First-principles data

YGaB2O6 [R-3, No. 148] was studied in hybrid DFT (HSE06), where its computed VBM–CBM gap equals 6.98 eV.
Within DFT (LDA), PbSn2CdTe4 [Pmm2, No. 25] is found to have a computed VBM–CBM gap of 0.00 eV.
ZnWN2 [P63mc, No. 186] (at 20 GPa) was studied in hybrid DFT (HSE06), where its computed VBM–CBM gap equals 0.58 eV.
Within optB88-vdW, SrMg2Au2Si2 [R-3m, No. 166] is found to have a computed VBM–CBM gap of 0.00 eV.
Zn3In2Se6 [R3, No. 146] (+0.75% uniaxial strain along [11-20]) was studied in hybrid DFT (HSE06), where its computed VBM–CBM gap equals 1.90 eV.
Au2SnP2 [P-3m1, No. 164] was studied in hybrid DFT (HSE06), where its computed VBM–CBM gap equals 0.00 eV.
Mg3Hg2Se5 [I-4m2, No. 119] (+0.75% biaxial strain in the (001) plane) was studied in hybrid DFT (HSE06), where its computed VBM–CBM gap equals 1.45 eV.
NiAuAg4 [P4/mmm, No. 123] was studied in DFT (r2SCAN), where its computed VBM–CBM gap equals 0.00 eV.